{"formula": "SnScSr", "sg": "P4/nmm", "case": "(100) face, 9.5-Å-thick slab", "xc": "r2SCAN meta-GGA", "surface energy [J/m2]": 0.88}